Relaxed structures from a DFT study of Al(CH3CH(CH2)CH3)2(Me-amd) adsorbed on Al-terminated Ni2Al3(10-11)

They can include metastable forms and reference structures, such as a clean host or a free molecule. Learned potentials proposed many of the starting structures, and made any amorphous part.

A slab (Al97C12H27N2Ni48), relaxed in rev-vdW-DF2 with the first 80 atoms held:
186
Lattice="14.4624 0 0 -5.5086 13.3723 0 0 0 30" pbc="T T F"
Al 3.022 0.398 6
Al 11.372 2.069 6
Al 5.26 3.741 6
Al -0.852 5.412 6
Al 7.498 7.084 6
Al 1.386 8.755 6
Al 9.737 10.427 6
Al 3.625 12.099 6
Al 5.679 1.039 6.107
Al 8.526 1.554 6.054
Al -0.432 2.711 6.107
Al 2.414 3.226 6.054
Al 7.918 4.382 6.107
Al 10.764 4.897 6.054
Al 1.806 6.054 6.107
Al 4.652 6.569 6.054
Al 10.156 7.725 6.107
Al -1.46 8.24 6.054
Al 4.044 9.397 6.107
Al 6.891 9.912 6.054
Al -2.068 11.068 6.107
Al 0.779 11.583 6.054
Al 6.283 12.74 6.107
Al -5.333 13.255 6.054
Ni 1.365 1.507 7.418
Ni 9.716 3.178 7.418
Ni 3.604 4.85 7.418
Ni -2.508 6.521 7.418
Ni 5.842 8.193 7.418
Ni -0.27 9.864 7.418
Ni 8.081 11.536 7.418
Ni 1.969 13.207 7.418
Ni 10.133 0.478 7.528
Ni 4.022 2.149 7.528
Ni 12.372 3.821 7.528
Ni 6.26 5.492 7.528
Ni 0.148 7.164 7.528
Ni 8.498 8.835 7.528
Ni 2.386 10.507 7.528
Ni -3.725 12.178 7.528
Al 5.819 0.945 8.839
Al -0.292 2.617 8.839
Al 8.058 4.288 8.839
Al 1.946 5.96 8.839
Al 10.296 7.631 8.839
Al 4.184 9.303 8.839
Al -1.928 10.974 8.839
Al 6.423 12.646 8.839
Al 2.973 0.43 8.892
Al 8.477 1.587 8.946
Al 11.324 2.102 8.892
Al 2.365 3.258 8.946
Al 5.212 3.773 8.892
Al 10.716 4.929 8.946
Al -0.9 5.445 8.892
Al 4.604 6.601 8.946
Al 7.45 7.116 8.892
Al -1.508 8.273 8.946
Al 1.338 8.788 8.892
Al 6.843 9.944 8.946
Al 9.689 10.459 8.892
Al 0.73 11.616 8.946
Al 3.577 12.131 8.892
Al -5.381 13.287 8.946
Ni 10.275 0.383 10.257
Ni 4.163 2.054 10.257
Ni 12.514 3.726 10.257
Ni 6.402 5.397 10.257
Ni 0.29 7.069 10.257
Ni 8.64 8.74 10.257
Ni 2.529 10.412 10.257
Ni -3.583 12.083 10.257
Ni 12.932 1.025 10.366
Ni 6.82 2.696 10.366
Ni 0.708 4.368 10.366
Ni 9.058 6.04 10.366
Ni 2.946 7.711 10.366
Ni -3.166 9.383 10.366
Ni 5.185 11.054 10.366
Ni -0.927 12.726 10.366
Al 8.617 1.511 11.645
Al 2.493 3.179 11.643
Al 10.831 4.832 11.635
Al 6.972 9.875 11.637
Al 0.848 11.522 11.634
Al 2.928 0.475 11.743
Al 5.8 0.953 11.694
Al -0.298 2.618 11.696
Al 8.027 4.315 11.732
Al 1.91 5.982 11.732
Al 4.741 6.513 11.653
Al 10.283 7.637 11.7
Al -1.37 8.187 11.651
Al 4.176 9.324 11.715
Al -1.978 11.011 11.75
Al 3.513 12.151 11.741
Al -5.244 13.185 11.694
Al 11.298 2.124 11.827
Al 5.176 3.794 11.783
Al -0.944 5.468 11.773
Al 7.42 7.146 11.784
Al 1.313 8.811 11.779
Al 9.643 10.475 11.761
Al 6.372 12.669 11.756
Ni 13.066 0.901 13.184
Ni 6.973 2.585 13.179
Ni 0.897 4.25 13.207
Ni 9.245 5.922 13.214
Ni 3.121 7.6 13.188
Ni -2.989 9.275 13.176
Ni -0.746 12.591 13.199
Ni 1.25 1.548 13.305
Ni 9.636 3.221 13.273
Ni 3.527 4.897 13.281
Ni -2.603 6.591 13.284
Ni 5.766 8.253 13.288
Ni -0.328 9.909 13.273
Ni 5.405 10.933 13.251
Ni 8.035 11.623 13.279
Ni 1.862 13.275 13.257
Al 2.935 0.244 14.399
Al 5.518 1.115 14.426
Al 8.71 1.422 14.445
Al -0.573 2.797 14.411
Al 2.743 2.973 14.396
Al 11.085 4.673 14.389
Al 10.024 7.85 14.434
Al 3.933 9.486 14.443
Al 7.303 9.68 14.358
Al 9.858 10.577 14.442
Al 1.12 11.378 14.405
Al 3.705 12.189 14.396
Al 5.314 3.773 14.504
Al 7.911 4.385 14.511
Al -0.805 5.454 14.47
Al 1.786 6.068 14.514
Al 4.875 6.423 14.452
Al 7.487 7.013 14.502
Al -1.246 8.098 14.458
Al 1.385 8.694 14.497
Al 11.347 1.99 14.625
Al -2.019 11.037 14.566
Al 6.367 12.686 14.676
Al -5.291 13.25 14.673
H 8.166 1.637 16.535
N 8.901 13.299 16.638
H 4.957 11.299 16.748
N 6.716 12.461 16.696
H 1.562 1.238 16.853
Al 11.213 1.085 17.116
H -0.773 3.048 17.239
H 11.485 4.218 17.185
H 6.418 10.396 17.191
C 5.907 11.369 17.291
C 7.959 12.626 17.275
C 1.111 0.4 17.403
H 3.622 12.877 17.439
H -3.627 12.989 17.508
C 8.273 1.461 17.646
H 1.212 13.302 17.597
H -1.677 5.326 17.687
H 9.438 3.304 17.842
C 9.435 0.481 17.855
H 6.097 1.58 17.877
C 12.224 4.424 17.98
C 6.928 0.889 18.097
H 7.688 3.522 18.078
C -1.315 3.226 18.197
C 8.531 2.836 18.258
H 0.819 0.771 18.394
H 5.676 11.545 18.352
C 12.34 1.966 18.545
H 8.187 10.9 18.497
C 8.211 11.996 18.617
H 9.553 0.318 18.947
H 11.666 4.651 18.905
H 13.015 1.219 19.002
H 0.322 4.461 18.97
H 9.19 12.261 19.022
H 6.942 0.704 19.184
H 8.673 2.747 19.348
C -0.265 3.573 19.259
H 11.622 2.22 19.351
H 0.439 2.742 19.42
H 7.438 12.26 19.352
H -0.751 3.787 20.225

A slab (Al97C12H27N2Ni48), relaxed in rev-vdW-DF2 with the first 80 atoms held:
186
Lattice="14.4624 0 0 -5.5086 13.3723 0 0 0 30" pbc="T T F"
Al 3.022 0.398 6
Al 11.372 2.069 6
Al 5.26 3.741 6
Al -0.852 5.412 6
Al 7.498 7.084 6
Al 1.386 8.755 6
Al 9.737 10.427 6
Al 3.625 12.099 6
Al 5.679 1.039 6.107
Al 8.526 1.554 6.054
Al -0.432 2.711 6.107
Al 2.414 3.226 6.054
Al 7.918 4.382 6.107
Al 10.764 4.897 6.054
Al 1.806 6.054 6.107
Al 4.652 6.569 6.054
Al 10.156 7.725 6.107
Al -1.46 8.24 6.054
Al 4.044 9.397 6.107
Al 6.891 9.912 6.054
Al -2.068 11.068 6.107
Al 0.779 11.583 6.054
Al 6.283 12.74 6.107
Al -5.333 13.255 6.054
Ni 1.365 1.507 7.418
Ni 9.716 3.178 7.418
Ni 3.604 4.85 7.418
Ni -2.508 6.521 7.418
Ni 5.842 8.193 7.418
Ni -0.27 9.864 7.418
Ni 8.081 11.536 7.418
Ni 1.969 13.207 7.418
Ni 10.133 0.478 7.528
Ni 4.022 2.149 7.528
Ni 12.372 3.821 7.528
Ni 6.26 5.492 7.528
Ni 0.148 7.164 7.528
Ni 8.498 8.835 7.528
Ni 2.386 10.507 7.528
Ni -3.725 12.178 7.528
Al 5.819 0.945 8.839
Al -0.292 2.617 8.839
Al 8.058 4.288 8.839
Al 1.946 5.96 8.839
Al 10.296 7.631 8.839
Al 4.184 9.303 8.839
Al -1.928 10.974 8.839
Al 6.423 12.646 8.839
Al 2.973 0.43 8.892
Al 8.477 1.587 8.946
Al 11.324 2.102 8.892
Al 2.365 3.258 8.946
Al 5.212 3.773 8.892
Al 10.716 4.929 8.946
Al -0.9 5.445 8.892
Al 4.604 6.601 8.946
Al 7.45 7.116 8.892
Al -1.508 8.273 8.946
Al 1.338 8.788 8.892
Al 6.843 9.944 8.946
Al 9.689 10.459 8.892
Al 0.73 11.616 8.946
Al 3.577 12.131 8.892
Al -5.381 13.287 8.946
Ni 10.275 0.383 10.257
Ni 4.163 2.054 10.257
Ni 12.514 3.726 10.257
Ni 6.402 5.397 10.257
Ni 0.29 7.069 10.257
Ni 8.64 8.74 10.257
Ni 2.529 10.412 10.257
Ni -3.583 12.083 10.257
Ni 12.932 1.025 10.366
Ni 6.82 2.696 10.366
Ni 0.708 4.368 10.366
Ni 9.058 6.04 10.366
Ni 2.946 7.711 10.366
Ni -3.166 9.383 10.366
Ni 5.185 11.054 10.366
Ni -0.927 12.726 10.366
Al 4.732 6.521 11.641
Al 6.987 9.849 11.636
Al -5.261 13.199 11.641
Al 5.778 0.972 11.739
Al 8.62 1.489 11.71
Al -0.321 2.637 11.707
Al 2.491 3.174 11.661
Al 5.167 3.817 11.749
Al 8.037 4.291 11.724
Al 10.838 4.838 11.652
Al 1.915 5.979 11.709
Al 10.272 7.648 11.729
Al -1.376 8.196 11.652
Al 4.157 9.319 11.705
Al -1.941 10.995 11.73
Al 0.874 11.52 11.711
Al 3.505 12.177 11.666
Al 6.39 12.671 11.716
Al 2.916 0.454 11.751
Al 11.284 2.13 11.797
Al -0.937 5.47 11.788
Al 7.419 7.128 11.782
Al 1.298 8.815 11.796
Al 9.666 10.484 11.781
Ni 13.093 0.902 13.197
Ni 6.97 2.575 13.212
Ni 0.869 4.26 13.228
Ni 9.243 5.91 13.216
Ni 3.122 7.607 13.195
Ni -2.975 9.263 13.216
Ni 5.386 10.924 13.156
Ni -0.754 12.629 13.219
Ni 1.887 13.263 13.204
Ni 1.247 1.583 13.26
Ni 3.488 4.929 13.259
Ni -2.586 6.574 13.299
Ni 5.774 8.237 13.27
Ni 8.016 11.582 13.272
Ni 9.573 3.167 13.367
Ni -0.312 10.001 13.368
Al 3.644 12.107 14.27
Al 3.028 0.44 14.425
Al -0.598 2.769 14.448
Al 5.219 3.714 14.422
Al 11.055 4.644 14.409
Al 4.921 6.378 14.419
Al -1.121 8.072 14.411
Al 7.149 9.74 14.43
Al -5.059 13.082 14.421
Al 11.256 1.915 14.504
Al 2.644 3.07 14.458
Al 7.8 4.443 14.453
Al -0.842 5.409 14.513
Al 1.695 6.18 14.453
Al 7.527 7.08 14.498
Al 10.105 7.761 14.491
Al 1.479 8.915 14.499
Al 4.031 9.441 14.452
Al 9.757 10.406 14.497
Al -2.158 11.149 14.469
Al 6.256 12.726 14.483
Al 5.659 1.049 14.577
Al 8.528 1.36 14.757
Al 0.982 11.655 14.768
H 4.482 11.302 16.426
C 6.308 0.619 16.476
N 7.782 1.107 16.616
N 0.973 12.45 16.63
H 7.444 3.216 16.885
H -1.074 11.873 16.988
H 6.08 9.561 17.312
H 4.373 0.815 17.414
H 5.303 2.303 17.384
C 7.961 2.367 17.374
H 9.036 2.606 17.407
H 3.522 9.116 17.411
H 0.169 10.682 17.446
C -0.066 11.759 17.432
C 4.358 11.786 17.415
C 5.39 1.216 17.538
H 5.178 12.533 17.458
Al 2.655 12.821 17.636
C 6.001 10.063 18.295
H 6.79 10.83 18.342
H 7.592 2.299 18.406
C 3.533 9.598 18.405
C 4.61 10.684 18.465
H -0.113 12.112 18.473
H 5.707 1.04 18.579
H 2.523 10.007 18.577
H 10.181 1.076 19.028
H 6.21 9.305 19.067
H 3.708 8.812 19.157
H 4.573 11.141 19.471
C 2.295 12.992 19.606
H 1.219 13.077 19.841
H 2.576 11.996 20.009
C 10.035 0.798 20.085
H 8.086 1.663 20.259
H 5.051 13.216 20.251
C 8.552 0.677 20.45
H 10.535 1.563 20.698
C 8.402 0.4 21.95
H 7.341 0.338 22.237
H 3.366 12.811 22.21
H 8.876 1.185 22.56

A slab (Al97C12H27N2Ni48), relaxed in rev-vdW-DF2 with the first 80 atoms held:
186
Lattice="14.4624 0 0 -5.5086 13.3723 0 0 0 30" pbc="T T F"
Al 3.022 0.398 6
Al 11.372 2.069 6
Al 5.26 3.741 6
Al -0.852 5.412 6
Al 7.498 7.084 6
Al 1.386 8.755 6
Al 9.737 10.427 6
Al 3.625 12.099 6
Al 5.679 1.039 6.107
Al 8.526 1.554 6.054
Al -0.432 2.711 6.107
Al 2.414 3.226 6.054
Al 7.918 4.382 6.107
Al 10.764 4.897 6.054
Al 1.806 6.054 6.107
Al 4.652 6.569 6.054
Al 10.156 7.725 6.107
Al -1.46 8.24 6.054
Al 4.044 9.397 6.107
Al 6.891 9.912 6.054
Al -2.068 11.068 6.107
Al 0.779 11.583 6.054
Al 6.283 12.74 6.107
Al -5.333 13.255 6.054
Ni 1.365 1.507 7.418
Ni 9.716 3.178 7.418
Ni 3.604 4.85 7.418
Ni -2.508 6.521 7.418
Ni 5.842 8.193 7.418
Ni -0.27 9.864 7.418
Ni 8.081 11.536 7.418
Ni 1.969 13.207 7.418
Ni 10.133 0.478 7.528
Ni 4.022 2.149 7.528
Ni 12.372 3.821 7.528
Ni 6.26 5.492 7.528
Ni 0.148 7.164 7.528
Ni 8.498 8.835 7.528
Ni 2.386 10.507 7.528
Ni -3.725 12.178 7.528
Al 5.819 0.945 8.839
Al -0.292 2.617 8.839
Al 8.058 4.288 8.839
Al 1.946 5.96 8.839
Al 10.296 7.631 8.839
Al 4.184 9.303 8.839
Al -1.928 10.974 8.839
Al 6.423 12.646 8.839
Al 2.973 0.43 8.892
Al 8.477 1.587 8.946
Al 11.324 2.102 8.892
Al 2.365 3.258 8.946
Al 5.212 3.773 8.892
Al 10.716 4.929 8.946
Al -0.9 5.445 8.892
Al 4.604 6.601 8.946
Al 7.45 7.116 8.892
Al -1.508 8.273 8.946
Al 1.338 8.788 8.892
Al 6.843 9.944 8.946
Al 9.689 10.459 8.892
Al 0.73 11.616 8.946
Al 3.577 12.131 8.892
Al -5.381 13.287 8.946
Ni 10.275 0.383 10.257
Ni 4.163 2.054 10.257
Ni 12.514 3.726 10.257
Ni 6.402 5.397 10.257
Ni 0.29 7.069 10.257
Ni 8.64 8.74 10.257
Ni 2.529 10.412 10.257
Ni -3.583 12.083 10.257
Ni 12.932 1.025 10.366
Ni 6.82 2.696 10.366
Ni 0.708 4.368 10.366
Ni 9.058 6.04 10.366
Ni 2.946 7.711 10.366
Ni -3.166 9.383 10.366
Ni 5.185 11.054 10.366
Ni -0.927 12.726 10.366
Al 8.61 1.501 11.639
Al 2.508 3.163 11.637
Al 4.741 6.526 11.645
Al 0.842 11.516 11.632
Al -5.264 13.194 11.643
Al 5.776 0.959 11.705
Al -0.304 2.626 11.697
Al 8.036 4.309 11.705
Al 10.847 4.834 11.684
Al 1.926 5.988 11.714
Al 10.274 7.644 11.73
Al -1.379 8.161 11.668
Al 4.161 9.329 11.722
Al 6.975 9.873 11.65
Al -1.954 10.987 11.721
Al 2.935 0.445 11.77
Al 11.288 2.145 11.782
Al 5.174 3.806 11.759
Al -0.941 5.448 11.797
Al 7.41 7.153 11.775
Al 1.301 8.808 11.785
Al 9.654 10.478 11.767
Al 3.518 12.148 11.752
Al 6.346 12.703 11.805
Ni 6.95 2.592 13.138
Ni 0.895 4.251 13.143
Ni 13.098 0.942 13.213
Ni 3.548 4.91 13.248
Ni 9.216 5.939 13.205
Ni 3.125 7.6 13.209
Ni -2.998 9.265 13.176
Ni 5.363 10.957 13.227
Ni -0.739 12.585 13.211
Ni 1.853 13.251 13.229
Ni 1.3 1.552 13.28
Ni 9.62 3.223 13.251
Ni -2.584 6.521 13.32
Ni 5.747 8.267 13.29
Ni -0.359 9.899 13.303
Ni 8.022 11.581 13.253
Al 8.63 1.445 14.409
Al -0.457 2.739 14.431
Al 2.669 3.072 14.415
Al 4.921 6.398 14.43
Al 7.133 9.762 14.448
Al 1.156 11.342 14.385
Al 3.729 12.244 14.437
Al -5.069 13.077 14.434
Al 3.057 0.386 14.477
Al 5.622 1.08 14.467
Al 11.233 1.863 14.534
Al 5.278 3.731 14.47
Al 7.859 4.407 14.465
Al 10.893 4.732 14.549
Al -0.77 5.436 14.527
Al 1.804 6.04 14.484
Al 7.52 7.099 14.484
Al 10.137 7.743 14.515
Al -1.288 8.083 14.489
Al 1.359 8.665 14.502
Al 3.901 9.521 14.456
Al 9.749 10.389 14.473
Al -2.148 11.11 14.478
Al 6.405 12.665 14.699
N -1.098 3.949 15.873
C 11.912 3.919 16.238
N 11.432 2.482 16.449
H 9.037 13.07 16.591
H 9.457 3.288 16.662
H 0.852 3.792 16.71
H 0.377 1.415 16.868
Al 12.255 0.695 17.034
H 9.609 1.556 17.049
C -0.178 3.992 17.046
C 10.116 2.529 17.13
C -0.198 0.557 17.263
H -2.341 5.804 17.268
C 11.659 4.821 17.451
H -0.181 4.981 17.529
H 5.537 10.666 17.547
H 7.24 11.187 17.509
H 10.588 5.003 17.613
H -0.451 3.229 17.787
H -3.346 12.577 17.839
H 4.613 13.088 18.052
H 10.214 2.772 18.2
C 6.414 10.891 18.18
H 2.398 0.912 18.277
H 12.077 4.416 18.39
C 5.608 13.291 18.498
C 0.378 0.178 18.645
C -3.612 13.348 18.578
H 6.713 9.959 18.686
H 8.881 12.587 18.944
C 6.074 11.995 19.187
H 10.929 0.685 19.277
H 0.507 2.179 19.504
H 4.087 11.233 19.644
H -3.201 13.043 19.554
C 0.02 1.212 19.716
H 13.395 1.381 19.774
H 6.988 12.215 19.768
C 5.018 11.488 20.177
H 0.363 0.884 20.709
H 5.36 10.587 20.712
H 4.774 12.258 20.925

A slab (Al97C12H27N2Ni48), relaxed in rev-vdW-DF2 with the first 80 atoms held:
186
Lattice="14.4624 0 0 -5.5086 13.3723 0 0 0 30" pbc="T T F"
Al 3.022 0.398 6
Al 11.372 2.069 6
Al 5.26 3.741 6
Al -0.852 5.412 6
Al 7.498 7.084 6
Al 1.386 8.755 6
Al 9.737 10.427 6
Al 3.625 12.099 6
Al 5.679 1.039 6.107
Al 8.526 1.554 6.054
Al -0.432 2.711 6.107
Al 2.414 3.226 6.054
Al 7.918 4.382 6.107
Al 10.764 4.897 6.054
Al 1.806 6.054 6.107
Al 4.652 6.569 6.054
Al 10.156 7.725 6.107
Al -1.46 8.24 6.054
Al 4.044 9.397 6.107
Al 6.891 9.912 6.054
Al -2.068 11.068 6.107
Al 0.779 11.583 6.054
Al 6.283 12.74 6.107
Al -5.333 13.255 6.054
Ni 1.365 1.507 7.418
Ni 9.716 3.178 7.418
Ni 3.604 4.85 7.418
Ni -2.508 6.521 7.418
Ni 5.842 8.193 7.418
Ni -0.27 9.864 7.418
Ni 8.081 11.536 7.418
Ni 1.969 13.207 7.418
Ni 10.133 0.478 7.528
Ni 4.022 2.149 7.528
Ni 12.372 3.821 7.528
Ni 6.26 5.492 7.528
Ni 0.148 7.164 7.528
Ni 8.498 8.835 7.528
Ni 2.386 10.507 7.528
Ni -3.725 12.178 7.528
Al 5.819 0.945 8.839
Al -0.292 2.617 8.839
Al 8.058 4.288 8.839
Al 1.946 5.96 8.839
Al 10.296 7.631 8.839
Al 4.184 9.303 8.839
Al -1.928 10.974 8.839
Al 6.423 12.646 8.839
Al 2.973 0.43 8.892
Al 8.477 1.587 8.946
Al 11.324 2.102 8.892
Al 2.365 3.258 8.946
Al 5.212 3.773 8.892
Al 10.716 4.929 8.946
Al -0.9 5.445 8.892
Al 4.604 6.601 8.946
Al 7.45 7.116 8.892
Al -1.508 8.273 8.946
Al 1.338 8.788 8.892
Al 6.843 9.944 8.946
Al 9.689 10.459 8.892
Al 0.73 11.616 8.946
Al 3.577 12.131 8.892
Al -5.381 13.287 8.946
Ni 10.275 0.383 10.257
Ni 4.163 2.054 10.257
Ni 12.514 3.726 10.257
Ni 6.402 5.397 10.257
Ni 0.29 7.069 10.257
Ni 8.64 8.74 10.257
Ni 2.529 10.412 10.257
Ni -3.583 12.083 10.257
Ni 12.932 1.025 10.366
Ni 6.82 2.696 10.366
Ni 0.708 4.368 10.366
Ni 9.058 6.04 10.366
Ni 2.946 7.711 10.366
Ni -3.166 9.383 10.366
Ni 5.185 11.054 10.366
Ni -0.927 12.726 10.366
Al 2.5 3.189 11.646
Al 4.738 6.518 11.636
Al 6.972 9.853 11.639
Al -5.269 13.189 11.642
Al 2.896 0.482 11.674
Al 8.581 1.492 11.653
Al -0.329 2.641 11.701
Al 8.027 4.288 11.731
Al 10.843 4.843 11.656
Al 1.925 5.98 11.709
Al 10.283 7.659 11.732
Al -1.381 8.21 11.65
Al 4.147 9.328 11.739
Al 0.874 11.518 11.684
Al 6.395 12.661 11.714
Al 5.762 0.987 11.773
Al 11.271 2.122 11.777
Al 5.187 3.805 11.793
Al -0.94 5.485 11.777
Al 7.424 7.134 11.789
Al 1.293 8.805 11.753
Al 9.649 10.469 11.789
Al -1.99 11.011 11.774
Al 3.543 12.166 11.754
Ni -0.763 12.613 13.148
Ni 13.092 0.912 13.202
Ni 1.252 1.583 13.222
Ni 0.869 4.27 13.191
Ni 9.229 5.923 13.217
Ni 3.15 7.575 13.198
Ni 5.386 10.92 13.195
Ni 6.975 2.515 13.311
Ni 9.616 3.23 13.295
Ni 3.511 4.898 13.272
Ni -2.594 6.589 13.293
Ni 5.78 8.236 13.289
Ni -2.938 9.3 13.304
Ni -0.333 9.935 13.258
Ni 8.005 11.603 13.279
Ni 1.877 13.237 13.262
Al 3.007 0.412 14.282
Al 8.829 1.306 14.403
Al 2.609 3.064 14.439
Al 11.011 4.729 14.444
Al 4.971 6.318 14.403
Al -1.11 8.048 14.397
Al 1.468 8.814 14.426
Al 7.23 9.721 14.413
Al 3.603 12.004 14.428
Al -5.085 13.123 14.429
Al 11.389 2.072 14.493
Al -0.499 2.759 14.457
Al 5.193 3.582 14.496
Al 7.783 4.427 14.472
Al -0.852 5.391 14.496
Al 1.716 6.134 14.456
Al 7.529 7.071 14.513
Al 10.074 7.82 14.477
Al 4.044 9.398 14.518
Al 9.852 10.526 14.487
Al 6.182 12.786 14.465
Al 0.951 11.465 14.594
Al 5.647 0.865 14.73
Al -1.93 11.159 14.726
H 0.61 0.056 16.526
C 0.28 11.905 16.474
N 5.629 0.078 16.6
N -1.204 11.44 16.595
H 2.348 1.701 16.718
H 7.694 0.617 16.875
H -0.874 9.333 16.884
H -2.491 9.939 17.329
C -1.415 10.181 17.348
C 6.706 0.762 17.355
H 6.494 1.843 17.364
H -0.062 2.317 17.378
H 2.203 11.68 17.431
C 2.316 0.924 17.506
H 1.225 10.226 17.453
C 0.89 0.359 17.575
C 1.173 11.319 17.564
Al -1.563 13.11 17.607
H 13.299 1.034 17.944
C -0.131 1.413 18.007
H -4.091 11.659 18.041
H 6.786 0.417 18.394
H 2.485 1.493 18.444
H -1.098 10.249 18.398
H 8.672 12.07 18.364
C -4.76 12.457 18.406
H 0.858 11.547 18.596
H 0.06 1.721 19.048
H 4.786 2.164 19.192
H -4.515 12.648 19.462
C -1.296 12.79 19.578
H -0.932 11.767 19.789
H -2.336 12.79 19.965
H 6.09 0.281 20.229
C 4.633 1.853 20.238
C 5.015 0.388 20.47
H 3.569 2.017 20.479
H 5.225 2.527 20.876
C 4.859 0.037 21.954
H -0.348 12.368 22.148
H 3.806 0.142 22.264
H 5.468 0.694 22.595
